DFT results

Calculations on Y6C3BrCl5 [Cm] with HSE06+D3 yield a calculated band gap of 1.7 eV. Calculations on an aluminum dopant on a zinc site in RhZnSn [F-43m] (1 in every 8 substituted) with HSE06 hybrid DFT yield a density of states within about 0.4 eV of the Fermi level of 0.380 states/eV per atom. Calculations on a (11-20)-oriented surface of CoNiCu6 [R3m] (d_slab = 3.7 Å) with r2SCAN meta-GGA yield a magnetic moment of 0.3 μB/atom. With MS-B86bl, we obtain for a (010)-oriented surface of Ca2GaSi [Amm2] (d_slab = 13.2 Å) a work function of 3.2 eV. Calculations on Cr2Rh3Zn [P4/mmm] with r2SCAN meta-GGA yield a density of states within about 0.2 eV of the Fermi level of 0.791 states/eV per atom, a spin polarisation near the Fermi level of 65.79 %, a shear modulus (Hill average) of 71.75 GPa, a Young's modulus (Hill average) of 191.6 GPa, an elastic constant C11 of 230.4 GPa and an elastic constant C12 of 170.9 GPa. With r2SCAN meta-GGA, we obtain for ScPtGaAl [Cmc21] a volume of 17 Å³/atom. Calculations on a bromine dopant on an oxygen site (site 2 of 2) in MgSiO3 post-perovskite (1 in every 36 substituted) with DFT (PBEsol) yield a substitution energy of 9.8 eV. Calculations on an iron dopant on a gallium site (site 5 of 5) in In2Ga5As5Sb2 [Cm] (1 in every 15 substituted) with HISS (remark: doubtful: the moment doesn't fit the electron count, so bands are partly filled on this k-mesh) yield a calculated gap between filled and empty levels of 0.000 eV, a net spin moment of the cell of 4 μB and a largest spin moment on one atom of 3.463 μB.